According to one-shot HSE06 on r²SCAN+rVV10 orbitals and geometries, an unsupported (001) nanosheet comprising 6 cationic layers of orthorhombic Pca21-Hf0.5Zr0.5O2 (polar axis c, Hf and Zr in alternate planes, 1×2 cell, with 2 × (OH⁻ added on the positive face and H⁺ added on the negative face), doped with 1 Sr for Hf and 1 O vacancy per 53 Å² cell, dopants in the outermost cation layer at the polarization's positive face) (remark: not checked against measurements; includes a lasting rearrangement of the host) has an energy of solution of rock-salt SrO with formation of monoclinic HfO2 of -1.323 eV per Sr.